Within B3LYP-D4/C-PCM, the second intermediate in the aqueous cleavage of the Sn-O bond of Sn(CH3)(OH)2-OSn(OH)2CH3 (a cluster model of a tin-oxo resist) by HF (3 further explicit waters, etchant at 1 mol/L, a path on which the metal first binds the new group; at this point: with the bond whole and a new group other than water on the metal) is found to have a Sn–O distance to the leaving group of 2.207 Å, a length of the new Sn-F bond of 2.059 Å and a ∠(new ligand–central atom–leaving group) of 166 deg.
Within B3LYP-D4/C-PCM, the first intermediate in the aqueous cleavage of the Sn-O bond of Sn(OH)3-OIn(OH)2(H2O) (a cluster model of an oxide of In, Ga, Zn or Sn, such as IGZO or ITO) by H3PO4 (3 further explicit waters, etchant at 1 mol/L, a path on which the metal first binds the new group; at this point: with the bond whole and a new group other than water on the metal) is found to have a Sn–O distance to the leaving group of 2.107 Å.